formula & symmetry & case & theory & remark & result \\
\hline
PdRh2 (1 0 0) surface & I4/mmm, no. 139 & 8.1 Å film & BLYP & - & DOS near EF (about ±0.2 eV) 1.896 states/eV per atom \\
Ag3IrY4 (1 1 0) surface & P4/mmm, no. 123 & 12.4 Å film & vdW-DF-C09 & doubtful & DOS near EF (about ±0.2 eV) 0.774 states/eV per atom \\
CeClTe (0 0 1) surface & P4/nmm, no. 129 & 8.1 Å film & PBEsol & - & DOS near EF (about ±0.2 eV) 2.599 states/eV per atom; spin polarisation in the vicinity of the Fermi level 99.76 %; highest spin moment of any atom 0.989 μ_B \\
Sr2Pt2Al3 & C2/m & - & HISS & - & DOS near EF (about ±0.2 eV) 0.315 states/eV per atom \\
MoPd2 & Cmcm & (100) surface, 8.2 Å film & SOGGA & - & DOS near EF (about ±0.2 eV) 1.319 states/eV per atom \\
Ca4NPd2 (1 0 0) surface & I4/mmm, no. 139 & 11.7 Å film & rev-vdW-DF2 & doubtful: the k-mesh, or the interpolation on it, may be too coarse & DOS near EF (about ±0.2 eV) 0.434 states/eV per atom \\
La5NS4 & I4/mmm & - & PBEsol & - & DOS near EF (about ±0.2 eV) 0.449 states/eV per atom; Voigt–Reuss–Hill shear modulus 46.14 GPa; Young's modulus E in the Hill approximation 118.3 GPa; c11 148.7 GPa; c12 90.82 GPa; c13 32.37 GPa \\
AsCaIn (1 1 0) surface & P4/nmm, no. 129 & 11.7 Å film & r²SCAN+SOC & - & DOS near EF (about ±0.2 eV) 0.242 states/eV per atom \\
Ni4P2Zr (0 0 1) surface & P4_2/mnm, no. 136 & 8.9 Å film & PBEsol & - & DOS near EF (about ±0.2 eV) 0.765 states/eV per atom \\
Bi6LaY5 (0 1 0) surface & C2/m, no. 12 & 13.4 Å film & optB88-vdW & - & DOS near EF (about ±0.2 eV) 0.299 states/eV per atom \\
BPt (1 0 0) surface & I4/mmm, no. 139 & 9.5 Å film & HISS+SOC & - & DOS near EF (about ±0.2 eV) 0.217 states/eV per atom \\
CNTa4 (0 1 0) surface & C2/m, no. 12 & 6.2 Å film & r²SCAN & - & DOS near EF (about ±0.2 eV) 0.696 states/eV per atom \\
AgBa4Ge (0 0 1) surface & C2/c, no. 15 & 9.2 Å film & r²SCAN & - & DOS near EF (about ±0.2 eV) 0.911 states/eV per atom \\
Sc3Ir2Sn & P4/mmm & (101) surface, 9.0 Å film & PBEsol & - & DOS near EF (about ±0.2 eV) 0.600 states/eV per atom \\
AlAu6Pd2 & - & (100) slab, about 14 Å thick (on the ordered crystal's own axes), with Cu for the outermost Au & PBEsol & - & DOS near EF (about ±0.2 eV) 0.334 states/eV per atom \\
V2Ru & P-3m1 & (10-10) surface, 10.9 Å film & r²SCAN & - & DOS near EF (about ±0.2 eV) 0.854 states/eV per atom \\
C2InSZr4 & P-6m2, no. 187 & - & HISS & - & DOS near EF (about ±0.2 eV) 0.173 states/eV per atom \\
O8Ti3W (0 1 0) surface & Immm, no. 71 & 9.8 Å film & r²SCAN & - & DOS near EF (about ±0.2 eV) 0.219 states/eV per atom; spin polarisation in the vicinity of the Fermi level 73.91 %; highest spin moment of any atom 0.579 μ_B \\
As2BaNiTi & - & (100) slab, about 12 Å thick, with Hf for the outermost Ti & r²SCAN & - & DOS near EF (about ±0.2 eV) 0.249 states/eV per atom; spin polarisation in the vicinity of the Fermi level -6.29 %; highest spin moment of any atom 0.386 μ_B \\
CoRhSnTi & F-43m, no. 216 & - & PBEsol & not the ground state & DOS near EF (about ±0.2 eV) 0.749 states/eV per atom; average Fermi velocity 1.733 10⁵ m/s; spin polarisation in the vicinity of the Fermi level -17.19 %; Voigt–Reuss–Hill shear modulus 44.27 GPa; Young's modulus E in the Hill approximation 123.1 GPa; c11 206.2 GPa \\
Cu6NiPt (0 1 0) surface & C2/m, no. 12 & 5.5 Å film & HSE06 & doubtful & DOS near EF (about ±0.2 eV) 0.282 states/eV per atom \\
AlIn2Zr (1 0 0) surface & I4/mmm, no. 139 & 8.2 Å film & r²SCAN & doubtful & DOS near EF (about ±0.2 eV) 0.689 states/eV per atom \\
BaGa2Ge2 (1 0 0) surface & I4/mmm, no. 139 & 13.4 Å film & HSE06 & doubtful & DOS near EF (about ±0.2 eV) 0.368 states/eV per atom \\
Sc4IrBi2 & I4/mcm & (101) surface, 12.3 Å film & HSE06 & - & DOS near EF (about ±0.2 eV) 0.382 states/eV per atom \\
WNi2 & Immm & (110) surface, 8.5 Å film & HSE06 & - & DOS near EF (about ±0.2 eV) 0.413 states/eV per atom \\
RuTiV2 (1 1 0) surface & F-43m, no. 216 & 8.5 Å film & LDA & - & DOS near EF (about ±0.2 eV) 1.281 states/eV per atom \\
CMo2 & - & (11-20) slab, about 10 Å thick & vdW-DF3-opt2 & - & DOS near EF (about ±0.2 eV) 0.861 states/eV per atom \\
Ag2Ba3Mg (1 1 0) surface & P4/mmm, no. 123 & 11.4 Å film & r²SCAN & - & DOS near EF (about ±0.2 eV) 1.102 states/eV per atom \\
Pd2PtSe3Te3 & R3, no. 146 & atomically thin sheet, 3 layers & r²SCAN+rVV10 & - & DOS near EF (about ±0.2 eV) 0.371 states/eV per atom \\
Hf2AsP & R-3m & (10-10) surface, 4.3 Å film & HSE06 & - & DOS near EF (about ±0.2 eV) 0.461 states/eV per atom \\
Ge3Te4 & R-3m, no. 166 & - & BEEF-vdW & doubtful & DOS near EF (about ±0.2 eV) 0.636 states/eV per atom \\
CuPtZn3 (0 0 1) surface & C2/c, no. 15 & 4.3 Å film & AM05 & doubtful & DOS near EF (about ±0.2 eV) 0.353 states/eV per atom \\